DFT results

| crystal | symmetry | case | method | result |
|---|---|---|---|---|
| InCuNi2(100) surface | I4/mmm | thickness t = 5.8 Å | r2SCAN | surface energy 1.62 J/m2 |
| ScTiIr | P-62m | (10-10) surface, 3.8 Å film | r2SCAN | density of states within about 0.2 eV of the Fermi level 0.853 states/eV per atom |